Simulation summary

rhombohedral Nb2LiNaO6 (space group R3, rhombohedral) by DFT (PBEsol) => density 4.564 g/cm³, mean distance to the nearest neighbour 1.957 Å, mean distance from Li to its 6 nearest neighbours 2.205 Å, mean distance from Na to its 6 nearest neighbours 2.400 Å
cubic ordered Cs0.75Rb0.25H (space group Pm-3m, cubic) by DFT (PBEsol) => density 3.408 g/cm³, mean distance to the nearest neighbour 3.098 Å, lattice constant a 6.196 Å, mean distance from Cs to its 6 nearest neighbours 3.098 Å, mean distance from Rb to its 6 nearest neighbours 3.098 Å